First-principles data

We ran PBEsol on HSE06 geometries on a complex of the H interstitial and O-site N in hexagonal La2O3 (charge +1, spin 1/2, on the O site with 6 La at a mean 2.73 Å, about C1 symmetry, nucleus: La with 6 O at 2.32 to 2.76 Å and 1 N at 2.80 Å, 2.8 Å from the atom with the most spin) (remark: this charge is never the stable one; another electronic state than HSE06's; the isotropic part lacks core polarization) and found that its isotropic ¹³⁹La hyperfine coupling a is -1.68 MHz and its axial ¹³⁹La hyperfine coupling b (A∥ = a + 2b) is 22.7 MHz.